Crystal & Symmetry & Theory & Remark & Mixing enthalpy with respect to Fmmm Sc2Co3Cu4 and Fmmm Sc2Co3Au4 [meV/atom] \\
\hline
Au2Co3Cu2Sc2 & Fmm2 & BEEF-vdW & doubtful: it includes the strain energy of another functional's geometry & -31.31 \\